Calculated properties

compound  system  functional  remark  result
splitting of chemisorbed SiHF into adsorbed SiF and a hydrogen adatom on Si-terminated NbSi<sub>2</sub>(10-12)  -  harmonic transition-state theory on rev-vdW-DF2  this method missed its lab check on barriers  lg(k<sub>rev</sub>/s⁻¹) at 300 °C, site-normalised, unit coverages 9.2
decomposition of SiHCl<sub>3</sub>* to SiCl<sub>3</sub>* + H* over silicon-terminated tetragonal MoSi<sub>2</sub>(112) with preadsorbed oxygen (12.1 atoms/nm²)  1.24 nm² cell  harmonic transition-state theory on r2SCAN+rVV10//rev-vdW-DF2  the same calculation in rev-vdW-DF2 missed its lab check on clean surfaces' barriers; the surface itself rearranges; the layer rearranges into a lower form than its reference; the layer has a lower arrangement that the search missed; may include a further rebuilding of the surface; only an estimate, as no saddle converged  lg(k<sub>rev</sub>/s⁻¹) at 300 °C, site-normalised, unit coverages -0.1
BH<sub>3</sub>* → BH<sub>2</sub>* + H* on Mo(110) already carrying 8.0 × 10¹⁴ O adatoms/cm²  1.12 nm² cell  harmonic transition-state theory on optB88-vdW//rev-vdW-DF2  the same calculation in rev-vdW-DF2 missed its lab check on clean surfaces' barriers  lg(k<sub>rev</sub>/s⁻¹) at 300 °C, site-normalised, unit coverages 8.9
dissociation of Ir(cyclo[C(CH<sub>2</sub>)CHCHCHCH])(CHD)* into Ir(CHD)* and cyclo[C(CH<sub>2</sub>)CHCHCHCH]* on the Ir(211) surface  chd: 1,3-cyclohexadiene  harmonic transition-state theory on r2SCAN+rVV10//rev-vdW-DF2  the same calculation in rev-vdW-DF2 missed its lab check on barriers; an earlier saddle may be higher  lg(k<sub>rev</sub>/s⁻¹) at 300 °C, site-normalised, unit coverages 4.9
reaction SiOCH(CH2N(CH3)2)(CH3)* → dmap* + Si* on Ni-terminated δ-Ni2Si(100) (axes b < a < c)  dmap: 1-dimethylamino-2-propoxide  harmonic transition-state theory on r2SCAN+rVV10//rev-vdW-DF2  the same calculation in rev-vdW-DF2 missed its lab check on barriers; the surface itself rearranges; the saddle has no imaginary mode on a rigid slab  lg(k<sub>rev</sub>/s⁻¹) at 300 °C, site-normalised, unit coverages 5.9
decomposition of surface-bound CHOH to surface-bound COH and hydrogen adatom on Ru(10-11)  -  harmonic transition-state theory on rev-vdW-DF2  this method missed its lab check on barriers  lg(k<sub>rev</sub>/s⁻¹) at 300 °C, site-normalised, unit coverages 1.7
decomposition of surface-bound WOI to surface-bound WI and oxygen adatom on W(110)  -  harmonic transition-state theory on RPBE//rev-vdW-DF2  a pose with a barely broken bond is lower; a lower minimum than the products' lies just after the saddle  lg(k<sub>rev</sub>/s⁻¹) at 300 °C, site-normalised, unit coverages 3.9
Mo(NH<sub>2</sub>)Cl<sub>3</sub>* decomposition to Mo(NH<sub>2</sub>)Cl<sub>2</sub>* + Cl* over Mo/N-terminated β-Mo<sub>2</sub>N(001)  -  harmonic transition-state theory on r2SCAN+rVV10//rev-vdW-DF2  the same calculation in rev-vdW-DF2 missed its lab check on barriers  lg(k<sub>rev</sub>/s⁻¹) at 300 °C, site-normalised, unit coverages 9.2
reaction N2* → 2 N* on Si-terminated CoSi2(111) precovered with 16.1 Si per nm²  1.12 nm² cell  harmonic transition-state theory on r2SCAN+rVV10//rev-vdW-DF2  the same calculation in rev-vdW-DF2 missed its lab check on clean surfaces' barriers; the surface itself rearranges; the products may have a lower form, or attract  lg(k<sub>rev</sub>/s⁻¹) at 300 °C, site-normalised, unit coverages 2.2
reaction Al(C2H5)2(Cp)* → Al(C2H5)(Cp)* + C2H5* on Al-terminated γ-TiAl(110)  -  harmonic transition-state theory on r2SCAN+rVV10//rev-vdW-DF2  the same calculation in rev-vdW-DF2 missed its lab check on barriers; no saddle was found on the path; the slab's lower magnetic state isn't used  lg(k<sub>rev</sub>/s⁻¹) at 300 °C, site-normalised, unit coverages 10.5; log10 of the reactive sticking coefficient at 300 °C 0.0
the reaction SiH2Cl2* → SiH2Cl* + Cl* on Ni/Si-terminated NiSi(111) precovered with 2.6 Si per nm²  1.16 nm² cell  harmonic transition-state theory on RPBE//rev-vdW-DF2  -  lg(k<sub>rev</sub>/s⁻¹) at 300 °C, site-normalised, unit coverages -2.0; log10 of the reactive sticking coefficient at 300 °C -14.1
reaction chain-C6* → 2 CCC* on Si-terminated PtSi(011) (axes b < a < c)  chain-C6: a chain of bare carbon atoms  harmonic transition-state theory on rev-vdW-DF2  this method missed its lab check on barriers; the surface itself rearranges  lg(k<sub>rev</sub>/s⁻¹) at 300 °C, site-normalised, unit coverages 7.4